Simulation summary

* Ge4 N7 Nb1 (space group F-43m, no. 216): hybrid DFT (HSE06) calculated smallest valence-to-conduction band separation at the same k-point 2.27 eV
* zinc-blende ruthenium monocarbide: DFT (r2SCAN) ΔH_f 0.37 eV atom⁻¹